We ran r2SCAN+U on triplite (manganese(II) phosphate fluoride) and found that its formation energy per atom is -2.6 eV atom⁻¹.

When tetragonal Li2MnSiS4 [I-4] is calculated with DFT-r2SCAN, the formation energy per atom is -1.2 eV atom⁻¹.

When monoclinic chromium titanium selenide Cr2TiSe4 [C2/m] is calculated with DFT-r2SCAN, the formation energy per atom is -1.0 eV atom⁻¹.

When anti-Ruddlesden–Popper Ca4As2O [I4/mmm] is calculated with DFT-r2SCAN, the formation energy per atom is -2.0 eV atom⁻¹.

We ran DFT-r2SCAN on orthorhombic BaSb2O(BO3)2 [Cmcm] and found that its formation energy per atom is -2.2 eV atom⁻¹.

We ran DFT-r2SCAN on orthorhombic BaGa2B2O7 [Cmcm] and found that its formation energy per atom is -2.6 eV atom⁻¹.

When rhombohedral lead cadmium selenide Pb3CdSe4 [R-3m] is calculated with r2SCAN+rVV10, the formation energy per atom is -0.7 eV atom⁻¹.

In experiments on WB (tetragonal, I41/amd), the formation enthalpy is -71.1 kJ/mol (298 K). We ran DFT-r2SCAN on orthorhombic tungsten monoboride and found that its formation energy per atom is -0.4 eV atom⁻¹.

When orthorhombic Li3Ni4Cu intermetallic [Pmna] is calculated with DFT-r2SCAN, the formation energy per atom is 0.0 eV atom⁻¹.

We ran DFT-r2SCAN on Fe3GaN [R-3m] and found that its formation energy per atom is -0.1 eV atom⁻¹.

We ran DFT-r2SCAN on tetragonal Fe3CoAl4 intermetallic [P4/mmm] and found that its formation energy per atom is -0.3 eV atom⁻¹.

We ran DFT-HSE06 on monoclinic ZrSi2O6 [C2/c] and found that its formation energy per atom is -3.1 eV atom⁻¹.

When orthorhombic ordered Bi2Se1.5S1.5 [Pmc21] is calculated with r2SCAN+rVV10, the formation energy per atom is -0.4 eV atom⁻¹.

When CeCr(BO3)2 [R-3] is calculated with r2SCAN+U, the formation energy per atom is -3.0 eV atom⁻¹.

When AgPN2 [I-42d] is calculated with DFT-r2SCAN, the formation energy per atom is -0.2 eV atom⁻¹.

We ran DFT-r2SCAN on orthorhombic Cu2PSe3 [Imm2] and found that its formation energy per atom is -0.2 eV atom⁻¹.